First-principles data

Formula & Case & Functional & Remark & Absolute IR intensity A per cell (E ∥ surface, both directions summed) [km/mol] \\
\hline
α-cristobalite SiO2(101) with 4.9 single silanols per nm² & band of the antisymmetric C-H stretch of CH2 bonded to C and N (one mode per cell) at the reacting site after the step O-H* + SiMe3(NEt2) → O-SiMe2(NEt2)* + CH4, 1.6 nm² cell & DFT-PBEsol & not checked against measurements; the product may have lower forms; rough, from few k-points & 2.8 \\